First-principles data

Q: What does HSE06 (relaxed in HSE06) give for N occupying the oxygen site in a-InGaZnO<sub>4</sub> cooled from the melt at 270 K/ps (at the oxygen position bound to zinc at 1.89, 1.95 and 2.10 Å and to indium at 2.17 Å before defect formation) (remark: a learned potential made the glass; not checked against measurements, and a related check on crystals missed; one site in one model)?
A: The ΔE<sub>rxn</sub> of O vacancy filling (½N<sub>2</sub> reference, charge 0 → -1, E<sub>F</sub> = E<sub>C</sub>, negative when favored) is 0.08 eV and the ΔE<sub>rxn</sub> of O vacancy filling (½N<sub>2</sub> reference, charge +2 → -1, E<sub>F</sub> = E<sub>C</sub>, negative when favored) is -0.63 eV.